Formula & Space group & System & Functional & Remark & Result \\
\hline
indium monoselenide & - & two-dimensional (2D) nanosheet & PBE+D3(BJ) & - & CBM depth below vacuum 4.36 eV \\
orthorhombic CoMnNi2Pd2Pt2 & Pmmm & 1/1 superlattice & PBEsol & - & mass density 13.27 g/cm3; mean nearest-neighbour distance 2.608 Å; lattice constant a 3.625 Å; unit-cell edge length b 3.774 Å; length of lattice vector c 7.633 Å; average distance from Mn to its 12 nearest neighbors 2.662 Å \\
orthorhombic MnPtSe2 & Pmma & - & PBEsol & - & ΔEf -0.13 eV/atom \\
tetragonal AsIn4PSb2 & P-42m & 1/1 superlattice & PBEsol & - & mass density 5.488 g/cm3; mean nearest-neighbour distance 2.655 Å; lattice constant a 6.247 Å; length of lattice vector c 6.271 Å; average distance from As to its 4 nearest neighbors 2.668 Å; average distance from P to its 4 nearest neighbors 2.600 Å \\
orthorhombic AgAlSSe & I212121 & 1/1 superlattice & PW91 & - & V/N 23.7 Å3/atom \\
orthorhombic BiKLa & Imm2 & - & PBEsol & - & lattice constant a 4.734 Å; unit-cell edge length b 5.187 Å; length of lattice vector c 17.77 Å; mass density 5.889 g/cm3; mean nearest-neighbour distance 3.351 Å; average distance from Bi to its 9 nearest neighbors 3.500 Å \\
cadmium iodide & - & two-dimensional (2D) nanosheet, bilayer, parallel stacking, I above subsurface I & PBEsol & - & computed smallest direct gap 2.466 eV \\
ZrSiN2O & Cc & - & PBEsol & - & ΔEf -1.89 eV/atom \\
AsSbSe2Te & - & two-dimensional (2D) nanosheet, 2L, θ = 180°, Se atop Te & HSE06@PBE & doubtful & CBM depth below vacuum 4.50 eV \\
monoclinic Au3CuSn4 & P2/m & - & PBE & - & V/N 22.7 Å3/atom \\
tetragonal As3GaIn2 & I-4m2 & - & PET-OMat-S (machine-learned potential) & - & ΔEf -0.25 eV/atom \\
BeCSSi & - & two-dimensional (2D) nanosheet, 2L, parallel, top-layer S over bottom-layer Be & HSE06@PBE & doubtful & ionization potential 5.39 eV \\
orthorhombic CoFe2MnNi2Pd2 & Pmmm & 2/2 superlattice & LDA (VWN) & - & total magnetic moment per atom 1.44 μB per atom \\
hexagonal Ga2InO6Sc & P-6m2 & 2/2 superlattice & PBE & - & V/N 11.8 Å3/atom \\
Mo2TeSSe2 & R3m & 2 + 2 superlattice & r2SCAN+rVV10 & doubtful: it includes the strain energy of another functional's geometry & ΔEf -0.66 eV/atom \\
tetragonal Hf2PdZn & P4/mmm & - & PBEsol & - & V/N 17.4 Å3/atom \\
tetragonal AlGaP2 & P-4m2 & 2/2 superlattice & PBEsol & doubtful & effective mass of electrons 0.34 m_0 \\
ScBiSe2Te & - & sheet, two layers, parallel, Te over a deeper Se & PET-OMAD-S+D3(BJ) (machine-learned potential) & - & binding energy per unit area between the two layers 0.740 J/m^2 \\
AsCd2I & - & two-dimensional (2D) nanosheet, 2L, parallel, top-layer I over bottom-layer As & rSCAN & - & CBM depth below vacuum 4.01 eV \\
VAsBr & - & sheet & LDA & doubtful: it includes the strain energy of another functional's geometry & ΔEf -0.38 eV/atom \\
Bi2Se2Te & - & sheet, two layers, turned 180°, Se over Te & vdW-DF-cx & - & CBM depth below vacuum 4.83 eV \\
hexagonal BSi2Ta3Ti3 & P-62m & 1/1 superlattice & PET-OMAD-S (machine-learned potential) & - & Hill shear modulus 94.79 GPa; E_Hill 240.1 GPa; second-order elastic constant C11 318.2 GPa; second-order elastic constant C12 123.0 GPa; second-order elastic constant C13 107.2 GPa; second-order elastic constant C33 245.4 GPa \\
ZrWSn2S8 & C2/m & - & r²SCAN & - & lattice constant a 12.67 Å; unit-cell edge length b 7.439 Å; length of lattice vector c 7.149 Å; mass density 4.525 g/cm3; mean nearest-neighbour distance 2.482 Å; β (conventional cell) 123.1 ° \\
trigonal C4MoSi2W & P3m1 & 1/1 superlattice & PBEsol & - & ΔEf 0.29 eV/atom \\